Compound & Symmetry & Case & Theory & Remark & Result \\
\hline
orthorhombic ZrGe$_{2}$ & #63 & interstitial sulfur & r2SCAN & sensitive to the k-mesh, with the framework broken & single-atom sulfur binding energy in the host -3.11 eV \\
tetragonal CuMn$_{31}$N$_{32}$ & #139 & - & r2SCAN & - & magnetic moment 0.07 Bohr magnetons per atom \\
trigonal SrCa$_{2}$Sc$_{6}$O$_{12}$ & #147 & - & DD-r²SCANH with spin-orbit coupling & - & energy by which the lowest direct gap exceeds the band gap with the DD-r2SCANH functional 0.00 eV \\
Ag8Hg16In7NbSe32 & P1 & - & r²SCAN+rVV10 & the magnetic order is undecided & largest atomic magnetic moment 1.02 Bohr magnetons; magnetization 0.01 T; abs(P(E$_{F}$)) 81 %; energy of the lowest non-ferromagnetic order relative to the ferromagnetic state 0.0 meV per magnetic atom \\